Simulation summary

PET-OMat-S (machine-learned potential) predicts that BaTeSe2 (space group P4mm, no. 99) has a B0 of 37 GPa.
PET-OMat-S (machine-learned potential) gives MgZn2HgSTe3 (space group Pm) a volume of 29.9 A^3/atom.
SevenNet-l3i5 (machine-learned potential) predicts that Ce2O2S (space group P-3m1, no. 164) (+3% (0001) biaxial strain) has a ΔE vs. the undeformed cell of 15.23 meV per atom and an average in-plane stress (tensile positive) of 4.193 GPa.
SG4 gives NiHgC6N6 (space group Fm-3m) a static relative permittivity of 4.7.
PBEsol predicts that YScTi4Co2 (space group Pm, no. 6) (at a pressure of 5 GPa) has a computed bandgap of 0.00 eV.
r2SCAN+rVV10 gives H4GeNCl3 (space group R3) (on the lattice of H4SnNCl3) a B0 of 6 GPa.
MACE-MPA-0 (machine-learned potential) predicts that TiCo2Sn (space group P4/mmm, no. 123) (-1% (001) biaxial strain) has a lowest optical phonon frequency at Γ (imaginary shown as negative) of 126.2 cm⁻¹.
PET-OMat-S (machine-learned potential) predicts that EuAg4Sn (space group F-43m, no. 216) has a ΔEf of -0.28 eV atom⁻¹.
BEEF-vdW predicts that BaV3O8 (space group C2/m, no. 12) (+2% (001) biaxial strain, out-of-plane dimension fixed) has a magnetic moment of 0.08 μB per atom.
PBEsol predicts that ScCo2Ga4 (space group I4/mmm, no. 139) (at a pressure of 8 GPa) has a computed bandgap of 0.00 eV.
LDA gives LiScNiSi (space group F-43m, no. 216) a B0 of 130 GPa.
PET-OMat-S (machine-learned potential) predicts that bismuth dioxide (space group P42/mnm, no. 136) has a ΔE (vs. C2/c phase) of 17.02 meV per atom.